Crystal & Case & Functional & Remark & Result \\
\hline
added nitrogen atom in amorphous Ta$_{2}$N & in one cell, at the most stable site, with nearby atoms Ta 2.10, Ta 2.11, Ta 2.15, Ta 2.17, Ta 2.20, Ta 2.22 Å away & r2SCAN meta-GGA & a learned potential made the glass & N Bader charge -1.76 e; estimated nitrogen partial volume v_N 2.7 Å^3; maximum host-atom displacement (Ta atom) 0.32 Å \\
tungsten segregated at the Ru(0001)∥N-terminated WC-type TaN(0001) coincidence interface & one solute atom per 1.01 nm², matched at 16:13 surface cells, rotated by 13.9°, TaN strained by 2.2% and 2.2% & DFT (PBEsol) & the same calculation in r2SCAN missed its lab check; an idealized interface, with no sites tried inside the TaN; the fracture surfaces are metastable & solute-induced change in the work of separation per solute atom in the Rice-Wang model, solute on the Ru side after fracture (negative = embrittling) 0.41 eV \\
the reaction Ru(acac)2(CO)2(g) + 6 Al(C2H5)3(g) → RuAl6(s) + 2 CH3CCC(CH3)O(g) + 11 C2H4(g) + 7 C2H6(g) + 2 CO(g) + H2(g) + 2 H2O(g) & acac: acetylacetonate & ωB97M(2) with measured sublimation enthalpies and rev-vdW-DF2's formation energy of the solid & the same calculation in ωB97M-V missed its lab check & heat of reaction at 298 K (ΔH) 7.44 eV \\
monoclinic gallium sesquioxide & tetrahedral Ga site & r2SCAN meta-GGA & - & smallest eigenvalue of the on-site force-constant matrix of Ga 19.5 eV/Å²; middle eigenvalue of the on-site force-constant matrix of Ga 24.7 eV/Å²; maximum principal value of the onsite force-constant tensor Φ$_{ii}$ of the gallium atom 26.8 eV/Å² \\